Computed values

formula & functional & result \\
\hline
Σ17(410) grain boundary in Cu with substitutional S at the tight site & r2SCAN (our DFT code, on a learned potential's structure) & RA product 0.6465 fΩ m² \\
sample 7 of the contact of amorphous Ti$_{0.50}$Si$_{0.50}$ on silicon with Si replaced by P at plane 4, site 1 (4 Si neighbours) & r2SCAN (VASP, relaxed) & segregation energy E$_{seg}$ from the bulk -0.294 eV; electron SBH shift -0.570 eV; extra volume due to the impurity atom -1.07 Å^3 \\
oxygen on the (111) face of iridium with a layer of osmium just beneath the top atomic layer & RPA (VASP) & E$_{ads}$(O) at 1/4 ML -1.46 eV; ΔE$_{ads}$(O, 1/4 → 1/2 ML) -1.00 eV; differential O chemisorption energy (1/2 → 1 ML) -0.0534 eV \\
S replacing Ge in layer 1 at an amorphous Ti$_{0.33}$(Si,Ge)0.67 contact to Si$_{0.5}$Ge$_{0.5}$ (sample 2, site 4, nearest neighbours: 2 Ti, 2 Ge, 1 Si) & PET-MAD (a learned potential, unrelaxed) & segregation energy E$_{seg}$ from the bulk -1.27 eV \\
H$_2$(H$_3$SiO)Si–OH & OrbMol (a learned potential, on PBE0 structures) & dissociation energy of the Si–O bond 5.619 eV; energy of reaction with the CF radical -2.203 eV \\
As migration along the O–Si⁴⁺–O path at a thick Si(001)/SiO$_2$ interface under +4.0% strain (model F, around site 3, Si–O–Si angles 122° and 130°) & r2SCAN (CP2K, on a learned potential's structure, spin orbit: False) & formation energy referenced to the atom in crystalline Si 4.28 eV; hop reaction energy (E$_{FS}$ − E$_{IS}$) -2.89 eV \\
sample 18 of the Si/amorphous Ti$_{0.50}$Si$_{0.50}$ junction with S in place of Si at site 2 of the film (neighbour shell of 4 Si) & r2SCAN (VASP, relaxed) & segregation energy E$_{seg}$ from the bulk -1.13 eV; electron SBH shift -0.798 eV; extra volume due to the impurity atom 1.12 Å^3 \\
(10$\bar{1}$5) ruthenium grain boundary with fluorine atoms occupying interstices 1 and 2 & PET-MAD (a learned potential) & energy of segregation per defect -2.49 eV; grain-boundary energy γ$_{GB}$ -0.703 J/m2; grain-boundary free volume 1.03 Å \\
Ru(10$\bar{1}$4) GB with S_i at site 1 & PET-MAD (a learned potential, grain ang: 18, relaxed ang: 12) & energy of segregation per defect -1.70 eV; grain-boundary free volume 0.549 Å \\
N hopping along Si²⁺-O-Si²⁺ at a Si(001)/SiO2 interface, model A (across 10: Si-O-Si 139°) with charge +1 & PET-MAD (a learned potential) & formation energy referenced to the atom in crystalline Si and the host in the same charge state 2.29 eV; migration barrier 0.405 eV \\
O$_{ads}$ on Ru(0001) covered with one monolayer of W (strain = +1%) & PET-MAD (a learned potential) & E$_{ads}$(O) at 1/4 ML -5.20 eV; ΔE$_{ads}$(O, 1/4 → 1/2 ML) -5.20 eV; differential O chemisorption energy (1/2 → 1 ML) -4.80 eV; ν(O–surface) at 1/4 ML coverage 544 cm^-1 \\
Σ27(115) grain boundary in Co with substitutional B at the tight site & PET-OMATPES (a learned potential) & energy of segregation per defect -1.97 eV; grain-boundary free volume 0.405 Å \\
a Σ3(111) grain boundary in Cu with its roomy atom taken out and its tight atom taken out, in a 4-fold cell & r2SCAN (our DFT code, relaxing) & energy of segregation per defect -0.137 eV; grain-boundary free volume 0.818 Å; RA product 0.3227 fΩ m² \\
the insertion of AlF into H3Si-PH2 & MP2 (Psi4) & dissociation energy of the complex back to reactants 8.95 kJ mol⁻¹; ΔE‡ for insertion 101.65 kJ mol⁻¹; reaction energy ΔE -83.57 kJ mol⁻¹ \\
oxygen left on a one-atom-thick platinum overlayer on the (0001) face of ruthenium by an exposure of 30 L to O$_2$ at 400 K & BEEF-vdW (VASP) & differential O adsorption energy at the final coverage -0.305 eV; average O adsorption energy -0.247 eV \\
O/Sc(0001) system at an applied strain of -2% & HSE06 (our DFT code) & E$_{ads}$(O) at 1/4 ML -6.67 eV; ΔE$_{ads}$(O, 1/4 → 1/2 ML) -6.72 eV; differential O chemisorption energy (1/2 → 1 ML) -6.63 eV; work function at 1/4 ML relative to the clean surface -0.24 eV \\